DFT results

Q: What does rVV10 give for a nanosheet of As [No. 164] (2 layers)?
A: The VBM depth below vacuum is 5.08 eV.

Task: estimate the AM05 result for a neutral S-on-Te antisite in a sheet of Bi2STeI2 (36-atom cell) (remark: doubtful).
Answer: VBM depth below vacuum 6.04 eV

Q: What does DFT-PBEsol give for a nanosheet of ScBr3?
A: The VBM depth below vacuum is 7.21 eV.

Q: What does DFT (r2SCAN) give for the (010) surface of Ag2Te2S [C2/m] (4.2 Å film)?
A: The VBM depth below vacuum is 5.49 eV.

Q: What does DFT (r2SCAN) give for the (001) face of YTiF6 [No. 225] (4.1 Å film)?
A: The VBM depth below vacuum is 3.84 eV.

Q: What does DFT (r2SCAN) give for the (11-20) face of Hg2Zn2S3Te [No. 156] (6.1 Å film)?
A: The VBM depth below vacuum is 5.71 eV.

Task: estimate the HISS+SOC result for the (11-20) face of Ga5N2P2Sb [No. 160] (5.5 Å film) (remark: doubtful: this k-mesh is coarse for a metal).
Answer: VBM depth below vacuum 5.09 eV

Q: What does DFT-PBEsol give for the (10-10) face of CaO [No. 194] (10.3 Å film)?
A: The VBM depth below vacuum is 3.99 eV.

Task: estimate the mBEEF result for the (11-20) surface of Li4ZnN2 [R-3m] (7.2 Å film).
Answer: VBM depth below vacuum 4.09 eV

Q: What does DFT-PBEsol give for the (100) face of Mg3SSe2 [No. 71] (3.8 Å film)?
A: The VBM depth below vacuum is 5.48 eV.

Q: What does HISS give for a nanosheet of SrBiSe2F [No. 129] (1 layer)?
A: The VBM depth below vacuum is 5.59 eV.

Q: What does DFT-PBEsol give for the (110) surface of PbSn2SSe2 [I4/mmm] (14.8 Å film)?
A: The VBM depth below vacuum is 3.93 eV.

Task: estimate the DFT (r2SCAN) result for the (11-20) face of RbHgTlCl6 [No. 149] (13.6 Å film).
Answer: VBM depth below vacuum 7.74 eV

Task: estimate the DFT-PBEsol result for the (010) face of BeZnTe2 [No. 33] (8.2 Å film).
Answer: VBM depth below vacuum 5.45 eV

Task: estimate the HSE06@PBE result for the (110) face of cubic BAs [No. 216] (11.8 Å film).
Answer: VBM depth below vacuum 5.48 eV

Q: What does DFT (LDA) give for the (11-20) face of MgPbSnS3 [No. 156] (4.0 Å film)?
A: The VBM depth below vacuum is 5.29 eV.

Q: What does DFT (r2SCAN) give for the (11-20) surface of KLi2AcBi2 [P-3m1] (7.3 Å film)?
A: The VBM depth below vacuum is 3.54 eV.

Q: What does HISS+SOC give for the (110) surface of LiZrRhSn [F-43m] (6.8 Å film)?
A: The VBM depth below vacuum is 3.29 eV.

Task: estimate the DFT (r2SCAN) result for the (11-20) face of MgCd2ZnS4 [No. 160] (4.0 Å film).
Answer: VBM depth below vacuum 6.29 eV

Task: estimate the DFT-PBEsol result for the (010) surface of MgHg4Te5 [R3m] (4.6 Å film).
Answer: VBM depth below vacuum 5.15 eV

Task: estimate the r²SCAN+D3(BJ) result for a nanosheet of PtPd3Se8 [No. 12] (1 layer).
Answer: VBM depth below vacuum 5.74 eV

Task: estimate the N12-SX result for the (110) surface of HgZnSe2 [I-42d] (6.3 Å film).
Answer: VBM depth below vacuum 5.87 eV

Q: What does DFT (r2SCAN) give for the (100) face of Ga2AlNP2 [No. 119] (5.5 Å film)?
A: The VBM depth below vacuum is 5.30 eV.

Q: What does BEEF-vdW give for the (11-20) surface of CaZnGe [P63/mmc] (8.5 Å film)?
A: The VBM depth below vacuum is 3.78 eV.

Task: estimate the HSEsol result for the (100) face of YInGaN3 [No. 4] (10.6 Å film).
Answer: VBM depth below vacuum 6.40 eV

Task: estimate the PBEsol+D3(BJ) result for the (001) surface of BaSO4 [Pnma] (10.7 Å film).
Answer: VBM depth below vacuum 6.58 eV

Task: estimate the hybrid DFT (HSE06) result for the (010) face of HgZn3SSe3 [No. 8] (4.0 Å film).
Answer: VBM depth below vacuum 6.36 eV

Q: What does DFT-PBEsol give for a film, in (010) orientation, of HCdOF (about 11 Å thick (on the ordered crystal's own axes), with Br for the outermost F)?
A: The VBM depth below vacuum is 6.38 eV.

Task: estimate the DFT (r2SCAN) result for the (11-20) face of ordered In0.5Al0.5Se [No. 160] (5.6 Å film).
Answer: VBM depth below vacuum 5.22 eV

Q: What does r²SCAN+D3(BJ) give for the (100) face of Na3LiWO5 [No. 2] (10.4 Å film)?
A: The VBM depth below vacuum is 3.47 eV.

Q: What does DFT-PBEsol give for the (11-20) face of HfTiNi2Si2 [No. 160] (7.9 Å film)?
A: The VBM depth below vacuum is 4.08 eV.

Task: estimate the DFT (r2SCAN) result for a sheet of Cu2CrSe4 [I-42m] (2 layers).
Answer: VBM depth below vacuum 5.12 eV